First-principles data

ωB97M-V//ωB97X-D3(BJ) predicts that gaseous GeH3F (name: fluorogermane) (remark: the ion is at best metastable) has a Ge 4p component of the MO hosting the attached electron after geometry relaxation of the anion of 52 %, a Ge 4s component of the MO hosting the attached electron after geometry relaxation of the anion of 16 %, a H 1s component of the MO hosting the attached electron after geometry relaxation of the anion of 15 %, a F 2p component of the MO hosting the attached electron after geometry relaxation of the anion of 11 % and a √⟨r²⟩ of the excess-electron orbital at the anion's equilibrium structure of 2.0 Å. LAK ΔSCF on r2SCAN geometries predicts that an O atom (neighbours Zn at 1.92 Å (which has 4 O), In at 2.09 Å (4 O), In at 2.45 Å (6 O), In at 2.48 Å (5 O); 2.73 Å from the defect) at an O vacancy (charge +2; the missing O was bonded to 2 In and 1 Zn; nearest metals In at 2.2 Å, Zn at 2.3 Å, In at 2.4 Å, Ga at 3.2 Å and In at 3.5 Å) in reduced-density amorphous InGaZnO₄ (ρ = 4.75 g cm⁻³) (remark: not checked against measurements; a learned potential made the glass; includes a lasting rearrangement of the glass; without the cell's charged background, about 0.2 eV higher per unit of positive charge) has an O 1s XPS binding energy shift vs. the mean over O atoms in the defect-free film of 0.03 eV. r2SCAN with semicore states predicts that a Ga atom (bonded to 4 O at 1.82 to 1.87 Å) (the higher in coupling of 2 such) in amorphous multicomponent oxide with In, Ga and Zn cations in a mole ratio of 1:2:1 (defect-free, quenched sample 3) (remark: such values missed their lab check; a learned potential made the glass) has a gallium-71 quadrupolar coupling C_Q of 7.7 MHz. optB88-vdW//rev-vdW-DF2 predicts that the elementary step CH₃CH(CH₃)NC(CH₃)N* + * → CH₃C(CH₃)NC(CH₃)N* + H* on Cu(111) (remark: the same calculation in rev-vdW-DF2 missed its lab check) has an activation energy (E_a) relative to the adsorbed reactant state of 1.02 eV. optB88-vdW//rev-vdW-DF2 gives the reaction Ru(acac)2(CO)2* → Ru(CH3C(O)CHC(CH2)O)(acac)(CO)2* + H* on Ru(0001) precovered with 1.3 acac per nm² (1.59 nm² cell, acac: acetylacetonate) (remark: the same calculation in rev-vdW-DF2 missed its lab check on clean surfaces' barriers; the barrier may be too high, as the path starts above the reactants' lowest state; any barrier to entering the layer is left out) an E_TS − E(gas-phase reactant) of -2.39 eV. PBEsol on r2SCAN+rVV10 geometries gives an unsupported 6-cation-layer (010) slab cleaved from ferroelectric o-ZrO₂ (Pca21) (polar axis c, in-plane lattice relaxed, with areas as cut, bare) (remark: not checked against measurements) a specific surface energy (mean of both faces) of 1.7 J/m², an energy above the bulk monoclinic (P21/c) polymorph of 524.9 meV per cation, a polymorph energy of the bulk from which the slab was cut, measured from the monoclinic (P21/c) bulk of 52.3 meV per cation and an absolute electrostatic potential energy difference between the vacuum regions on either side of the slab of 0.00 eV. r2SCAN+rVV10//rev-vdW-DF2 predicts that the reaction 3 [Al(N(CH3)2)3]2(g) + Ru(tmm)(CO)3(g) → RuAl6(s) + 53/6 HN(CH3)2(g) + 55/6 CH3NCH2(g) + 4/3 CH3CCH(g) + 3 CO(g) + 1/2 H2(g) (tmm: trimethylenemethane) (remark: this method missed its lab check, putting depositions too far uphill) has an electronic energy change of the reaction, ΔE of 25.04 eV, a thermodynamic driving force as ΔG of reaction at 200 °C, each gas at 1 bar of 8.52 eV, a thermodynamic driving force as ΔG of reaction at 300 °C, each gas at 1 bar of 5.38 eV and a thermodynamic driving force as ΔG of reaction at 400 °C, each gas at 1 bar of 2.26 eV. transition-state theory on RPBE with rev-vdW-DF2's prefactor gives a single N adatom on bare β-Mo2N(001) (remark: the same calculation in r2SCAN+rVV10 missed its lab check on barriers) a Γ_hop per path in the second easiest direction at 25 °C of 8.6e-26 s⁻¹, a Γ_hop per path in the second easiest direction at 100 °C of 3.3e-18 s⁻¹, a Γ_hop per path in the second easiest direction at 250 °C of 1.4e-09 s⁻¹ and a Γ_hop per path in the second easiest direction at 400 °C of 8.5e-05 s⁻¹.